## the reaction Ru(EtCp)(dmpd)* → Ru(cyclo[C(CHCH3)CHCHCHCH])(dmpd)* + H* on Ru(0001) precovered with 5.0 O per nm², 1.59 nm² cell, dmpd: 2,4-dimethylpentadienyl
rev-vdW-DF2 results
remark: the barrier may be too high, as the path starts above the reactants' lowest state
transition-state C–H bond length for the bond being broken: 1.46 Å
abs(ν_imag) at the TS, rigid slab: 860 cm^-1
total net Bader charge of the adsorbed species in the TS geometry: 0.08 e
ZPE correction to E_a,fwd: -0.17 eV